Formula, Symmetry, Case, Method, Remark, ⁶⁹Ga quadrupolar coupling constant C_Q [MHz], Voronoi spin population of the atom [electrons]
wurtzite GaN, P63mc, "B on Ga's site next to Mn on Ga's site, charge +2, spin 1, about Cs symmetry, nucleus: Ga with 4 N at 1.94 to 2.02 Å, 3.18 Å from the atom with the most spin, mean of 2 alike", PBEsol on HSE06 geometries, -, 17.3, 0.008
beta-gallia, C2/m, "(S_O–N_O) defect complex, charge 0, spin 1/2, on the O site with 3 Ga at a mean 1.91 Å and the O site with 3 Ga at a mean 1.87 Å, about C1 symmetry, nucleus: Ga with 1 N at 1.94 Å and 5 O at 1.95 to 2.14 Å, 1.94 Å from the atom with the most spin", r2SCAN on HSE06 geometries, this charge is never the stable one, -27.4, -0.005
θ-aluminium oxide, C2/m, "(Ga_Al–F_O) defect complex, charge 0, spin 1/2, on the Al site with 4 O at a mean 1.77 Å and the O site with 3 Al at a mean 1.83 Å, about Cs symmetry, nucleus: Ga with 3 O at 1.87 to 1.89 Å, part of the defect and with the most spin", PBEsol on HSE06 geometries, this charge is never the stable one, 19.5, 0.397